Ga₂LaNi₄Y₂ (C2/m) by r2SCAN → real dielectric function ε1(633 nm) -3.3, ε2 at 633 nm 18